Compound	System	Theory	Remark	Result
a-InGaZnO4	O vacancy (charge +1; the missing O was bonded to 1 In, 2 Ga and 1 Zn; nearest metals Ga at 1.8 Å, Zn at 2.1 Å, In at 2.3 Å, Ga at 2.3 Å and Ga at 3.4 Å)	HSE06 on r2SCAN geometries	not checked against measurements; a learned potential made the glass; it may ionize in a larger cell; this form is never the stable one in HSE06	standard deviation of the whole ESR pattern from In, Ga and H hyperfine splittings 87.3 mT; standard deviation of the whole ESR pattern from In, Ga and H hyperfine splittings (without the nucleus that adds most) 57.3 mT; participation ratio of the spin (as a share of a cell of about 170 atoms) 0.048
indium zinc oxide (amorphous, 1 In per 1 Zn)	O vacancy (charge +1)	LAK on r2SCAN geometries	not checked against measurements; a learned potential made the glass; such forms are almost never the stable ones; most sites may ionize in a larger cell; some sites aren't minima in HSE06	standard deviation of the whole ESR pattern from In, Ga and H hyperfine splittings (mean over 17 sites) 245.5 mT; standard deviation of the whole ESR pattern from In, Ga and H hyperfine splittings (lowest of 17 sites) 13.5 mT; standard deviation of the whole ESR pattern from In, Ga and H hyperfine splittings (highest of 17 sites) 528.9 mT; scatter (1σ) of the standard deviation of the whole ESR pattern from In, Ga and H hyperfine splittings (over 17 sites) 156.2 mT
amorphous In-Ga-Zn oxide (In:Ga:Zn = 3:1:2)	O vacancy holding one H (charge 0; as H on metal; the missing O was bonded to 3 In and 1 Ga; nearest metals In at 2.0 Å, Ga at 2.1 Å, In at 2.2 Å, In at 2.3 Å and Zn at 3.2 Å)	HSE06 on r2SCAN geometries	not checked against measurements; a learned potential made the glass; it may ionize in a larger cell; this form is never the stable one in HSE06	standard deviation of the whole ESR pattern from In, Ga and H hyperfine splittings 329.5 mT; standard deviation of the whole ESR pattern from In, Ga and H hyperfine splittings (without the nucleus that adds most) 211.0 mT; participation ratio of the spin (as a share of a cell of about 170 atoms) 0.052
amorphous Ga-Zn oxide (Ga:Zn = 2:1)	O vacancy holding one H (charge 0; as H on metal; the missing O was bonded to 2 Ga and 1 Zn; nearest metals Ga at 1.9 Å, Ga at 2.0 Å, Zn at 2.1 Å, Ga at 2.6 Å and Zn at 3.1 Å)	LAK on r2SCAN geometries	not checked against measurements; a learned potential made the glass; this form is never the stable one in HSE06	standard deviation of the whole ESR pattern from In, Ga and H hyperfine splittings 88.2 mT; standard deviation of the whole ESR pattern from In, Ga and H hyperfine splittings (without the nucleus that adds most) 5.4 mT; participation ratio of the spin (as a share of a cell of about 170 atoms) 0.037
gallium zinc oxide (amorphous, 5 Ga per 1 Zn)	O vacancy holding one H (charge 0; as H on metal; the missing O was bonded to 3 Ga; nearest metals Ga at 1.8 Å, Ga at 2.0 Å, Ga at 2.1 Å, Ga at 3.2 Å and Ga at 3.4 Å)	LAK on r2SCAN geometries	not checked against measurements; a learned potential made the glass; it may ionize in a larger cell; this form is never the stable one in HSE06	standard deviation of the whole ESR pattern from In, Ga and H hyperfine splittings 190.5 mT; standard deviation of the whole ESR pattern from In, Ga and H hyperfine splittings (without the nucleus that adds most) 11.1 mT; participation ratio of the spin (as a share of a cell of about 170 atoms) 0.021
indium gallium oxide (amorphous, 1 In per 2 Ga)	O vacancy (charge +1; the missing O was bonded to 4 In; nearest metals In at 2.2 Å, In at 2.3 Å, In at 2.3 Å, Ga at 3.3 Å and Ga at 3.6 Å)	HSE06 on r2SCAN geometries	not checked against measurements; a learned potential made the glass; it may ionize in a larger cell; this form is never the stable one in HSE06	standard deviation of the whole ESR pattern from In, Ga and H hyperfine splittings 310.9 mT; standard deviation of the whole ESR pattern from In, Ga and H hyperfine splittings (without the nucleus that adds most) 137.3 mT; participation ratio of the spin (as a share of a cell of about 180 atoms) 0.058
amorphous mixed oxide of indium, gallium and zinc in the atomic proportions 1:3:2	O vacancy (charge +1; the missing O was bonded to 1 In and 2 Ga; nearest metals Ga at 1.8 Å, Ga at 1.8 Å, In at 2.5 Å, Ga at 3.0 Å and Zn at 3.2 Å)	LAK on r2SCAN geometries	not checked against measurements; a learned potential made the glass; this form is never the stable one in HSE06	standard deviation of the whole ESR pattern from In, Ga and H hyperfine splittings 46.6 mT; standard deviation of the whole ESR pattern from In, Ga and H hyperfine splittings (without the nucleus that adds most) 25.7 mT; participation ratio of the spin (as a share of a cell of about 170 atoms) 0.048
amorphous In-Zn oxide (In:Zn = 1:2)	interstitial H (charge 0; as H on metal; nearest metals Zn at 2.2 Å, In at 2.5 Å, In at 2.6 Å, In at 2.9 Å and Zn at 3.0 Å)	LAK on r2SCAN geometries	not checked against measurements; a learned potential made the glass; the structure isn't a minimum in HSE06; this form is never the stable one in HSE06	standard deviation of the whole ESR pattern from In, Ga and H hyperfine splittings 25.7 mT; standard deviation of the whole ESR pattern from In, Ga and H hyperfine splittings (without the nucleus that adds most) 14.5 mT; participation ratio of the spin (as a share of a cell of about 160 atoms) 0.027
indium gallium oxide (amorphous, 1 In per 1 Ga)	O vacancy (charge +1; the missing O was bonded to 1 In and 2 Ga; nearest metals Ga at 1.9 Å, Ga at 2.0 Å, In at 2.5 Å, In at 2.9 Å and Ga at 3.2 Å)	HSE06 on r2SCAN geometries	not checked against measurements; a learned potential made the glass; it may ionize in a larger cell; this form is never the stable one in HSE06	standard deviation of the whole ESR pattern from In, Ga and H hyperfine splittings 59.9 mT; standard deviation of the whole ESR pattern from In, Ga and H hyperfine splittings (without the nucleus that adds most) 24.4 mT; participation ratio of the spin (as a share of a cell of about 180 atoms) 0.043
gallium zinc oxide (amorphous, 1 Ga per 1 Zn)	O vacancy (charge +1; the missing O was bonded to 2 Ga and 1 Zn; nearest metals Ga at 1.8 Å, Zn at 2.5 Å, Ga at 2.7 Å, Zn at 3.6 Å and Ga at 3.7 Å)	DFT-r2SCAN	not checked against measurements; a learned potential made the glass; this form is never the stable one in HSE06	standard deviation of the whole ESR pattern from In, Ga and H hyperfine splittings 138.6 mT; standard deviation of the whole ESR pattern from In, Ga and H hyperfine splittings (without the nucleus that adds most) 3.9 mT; participation ratio of the spin (as a share of a cell of about 160 atoms) 0.020
gallium zinc oxide (amorphous, 1 Ga per 5 Zn)	O vacancy holding one H (charge 0; as H on metal; the missing O was bonded to 5 Zn; nearest metals Zn at 2.0 Å, Zn at 2.2 Å, Zn at 2.2 Å, Zn at 2.4 Å and Zn at 2.4 Å)	LAK on r2SCAN geometries	not checked against measurements; a learned potential made the glass; it may ionize in a larger cell; this form is never the stable one in HSE06	standard deviation of the whole ESR pattern from In, Ga and H hyperfine splittings 6.1 mT; standard deviation of the whole ESR pattern from In, Ga and H hyperfine splittings (without the nucleus that adds most) 1.7 mT; participation ratio of the spin (as a share of a cell of about 150 atoms) 0.060
a-Ga2O3	O vacancy (charge +1; the missing O was bonded to 3 Ga; nearest metals Ga at 1.9 Å, Ga at 2.4 Å, Ga at 3.0 Å, Ga at 3.2 Å and Ga at 3.7 Å)	DFT-r2SCAN	not checked against measurements; a learned potential made the glass; this form is never the stable one in HSE06	standard deviation of the whole ESR pattern from In, Ga and H hyperfine splittings 156.3 mT; standard deviation of the whole ESR pattern from In, Ga and H hyperfine splittings (without the nucleus that adds most) 4.4 mT; participation ratio of the spin (as a share of a cell of about 180 atoms) 0.019
amorphous In-Ga-Zn oxide (In:Ga:Zn = 2:3:1)	interstitial H (charge 0; as H on metal; nearest metals Zn at 1.9 Å, Zn at 1.9 Å, In at 2.8 Å, In at 3.0 Å and Ga at 3.2 Å)	HSE06 on r2SCAN geometries	not checked against measurements; a learned potential made the glass; this form is never the stable one in HSE06	standard deviation of the whole ESR pattern from In, Ga and H hyperfine splittings 17.4 mT; standard deviation of the whole ESR pattern from In, Ga and H hyperfine splittings (without the nucleus that adds most) 6.7 mT; participation ratio of the spin (as a share of a cell of about 170 atoms) 0.041
amorphous mixed oxide of indium, gallium and zinc in the atomic proportions 1:1:2	O vacancy (charge +1; the missing O was bonded to 1 Ga and 3 Zn; nearest metals Ga at 1.8 Å, Zn at 2.1 Å, Zn at 2.2 Å, Zn at 2.2 Å and In at 2.9 Å)	LAK on r2SCAN geometries	not checked against measurements; a learned potential made the glass; it may ionize in a larger cell; this form is never the stable one in HSE06	standard deviation of the whole ESR pattern from In, Ga and H hyperfine splittings 40.0 mT; standard deviation of the whole ESR pattern from In, Ga and H hyperfine splittings (without the nucleus that adds most) 11.3 mT; participation ratio of the spin (as a share of a cell of about 160 atoms) 0.074
gallium zinc oxide (amorphous, 1 Ga per 2 Zn)	O vacancy (charge +1; the missing O was bonded to 1 Ga and 2 Zn; nearest metals Ga at 1.8 Å, Zn at 2.1 Å, Zn at 2.3 Å, Zn at 3.2 Å and Ga at 3.4 Å)	HSE06 on r2SCAN geometries	not checked against measurements; a learned potential made the glass; it may ionize in a larger cell; this form is never the stable one in HSE06	standard deviation of the whole ESR pattern from In, Ga and H hyperfine splittings 65.8 mT; standard deviation of the whole ESR pattern from In, Ga and H hyperfine splittings (without the nucleus that adds most) 4.1 mT; participation ratio of the spin (as a share of a cell of about 160 atoms) 0.050
indium gallium oxide (amorphous, 3 In per 1 Ga)	O vacancy holding one H (charge 0; as H on metal; the missing O was bonded to 2 In and 1 Ga; nearest metals In at 2.0 Å, In at 2.1 Å, In at 3.4 Å, In at 3.5 Å and In at 3.7 Å)	LAK on r2SCAN geometries	not checked against measurements; a learned potential made the glass; this form is never the stable one in HSE06	standard deviation of the whole ESR pattern from In, Ga and H hyperfine splittings 297.9 mT; standard deviation of the whole ESR pattern from In, Ga and H hyperfine splittings (without the nucleus that adds most) 147.5 mT; participation ratio of the spin (as a share of a cell of about 180 atoms) 0.039